DFT results

## La2WO6 (P2_1/c), Cl_O defect (site 2 of 3), 4.17% Cl-doped
HISS results
theoretical widest gap near the Fermi level: 3.334 eV
theoretical gap between filled and empty levels: 2.218 eV
net spin moment of the cell: 1 μB